According to r²SCAN, Zr₃Tl₂B₄ (No. 164) has a volume of 14.9 Å^3/atom. At the r²SCAN+rVV10 level, the (010) face of Ba₂Pt₃ (No. 64) shows a WF of 2.42 eV. According to GGA-PBEsol, Sr₃GeO₅ (No. 205) has a bulk modulus B of 90 GPa. At the r²SCAN level, the (010) face of Hf₂TiN (No. 71) shows a surface energy per unit area of 2.02 J/m2. According to HSE, Sn₃O₂Br₂ (No. 11) has a calculated energy gap of 0.85 eV. At the r²SCAN level, calcium-ferrite-type CaGa₂O₄ (No. 62) shows a bulk modulus B of 190 GPa. According to r²SCAN+rVV10, Lu₃Pd₄ (No. 148) has a formation energy of -0.97 eV/atom. At the r²SCAN level, ScGa3Al2 (P-3m1) shows a net magnetic moment μ of 0.00 μB/atom. According to r²SCAN, CoNi₃Pt₂ (No. 13) has a net magnetic moment μ of 0.85 μB/atom. According to HSE, Ta₄O₉ (No. 15) has a formation energy of -2.82 eV/atom. According to revTPSS, Cu₂RuI₅ (No. 8) has a mass per unit volume of 6.16 g/cm³ and a DOS at E_F of 0.74 per eV per atom. At the r²SCAN level, the (0001) surface of Hg3Si4O8 (R-3m) shows a surface energy per unit area of 0.04 J/m2. At the r²SCAN level, Zr₃₆Cd₁₅In₃N₁₉ (No. 156) shows a signed distance to the hull of all other phases (positive above) of 40 meV/atom and a DOS at E_F of 0.38 per eV per atom. At the a fit to the RPA's screening (on r²SCAN's bands) level, chalcopyrite ZnSiAs2 (I-42d) shows an inverse screening length of 1.22 Å⁻¹. At the r²SCAN level, Z-phase CrTaN shows a formation energy of -0.82 eV/atom. According to r²SCAN, Ba₃SrZr₂Nb₂O₁₂ (No. 147) has a bulk modulus B of 121 GPa.